First-principles data

Q: What does DFT-PBEsol give for the (010) surface of WIrCo2 (space group Cmcm) (8.9 Å film)?
A: The workfunction is 5.16 eV.

Task: estimate the DFT-HSE06 result for CdCN2 (110) (space group I-42d) (t_film = 10.3 Å).
Answer: calculated bandgap 3.49 eV

Task: estimate the DFT-r2SCAN result for bismuth-site antimony in Ba3ScBi2O9 (space group P-3m1) (on 1 of 4 sublattice sites).
Answer: cell length a 5.978 Å, c lattice constant 7.337 Å, doped-site bond distance d_avg, averaged over the 6 nearest neighbours 2.003 Å and volume change per atom -1.670 %

Q: What does DFT-r2SCAN give for Cs2TcBr4I2 (space group I4/mmm)?
A: The cell length a is 7.945 Å and the c lattice constant is 10.52 Å.

Task: estimate the TPSS result for a neutral native scandium interstitial in Sc8Se (space group P-62m) (supercell of 27 atoms).
Answer: DOS near EF (about ±0.4 eV) 1.230 states/eV per atom

Task: estimate the r²SCAN+SOC result for RhPd8 (110) (space group I4/mmm) (t_film = 11.6 Å).
Answer: DOS near EF (about ±0.2 eV) 2.029 states/eV per atom

Task: estimate the HSEsol result for Sr3Pd3Si (space group P-1).
Answer: DOS near EF (about ±0.4 eV) 0.373 states/eV per atom

Task: estimate the DFT-r2SCAN result for NbSn5 (space group Pmma).
Answer: cell length a 9.887 Å, cell parameter along the b axis 4.082 Å and c lattice constant 7.384 Å

Task: estimate the DFT-PBEsol result for Fe2Hf3Si4 (space group C2/m).
Answer: K0 179 GPa

Task: estimate the DFT-PBEsol result for Ta3VW2 (space group P4/mmm) (remark: without LO-TO splitting).
Answer: highest Γ-point phonon frequency 241 cm^-1

Q: What does DFT-r2SCAN give for a neutral nickel vacancy (site 1 of 3) in MnFe2CoNi8 (space group P4/mmm) (supercell of 48 atoms)?
A: The maximum local spin moment is 3.617 Bohr magnetons.

Task: estimate the DFT (LDA) result for a neutral S interstitial in Sc8C3NS3 (space group R-3m) (30-atom cell).
Answer: DOS near EF (about ±0.4 eV) 0.261 states/eV per atom

Q: What does MACE-MPA-0 (machine-learned potential) give for Se substituting for O (site 4 of 4) in MgTi2O4 (space group R3m) (1 in 16)?
A: The substitution energy E_sub is 4.96 eV.

Q: What does DFT-PBEsol give for a neutral carbon vacancy in Y2PtNiC (space group P4/mmm) (30-atom supercell, referenced to the pure elements)?
A: The energy of formation is 0.76 eV.

Q: What does DFT-r2SCAN give for MgCdSc3Ag (space group I4/mmm)?
A: The V/N is 21.5 Å³/atom.

Task: estimate the DFT-r2SCAN result for the (110) surface of WSnS3Se (space group Imm2) (5.1 Å film).
Answer: γ_surf 0.24 J m⁻²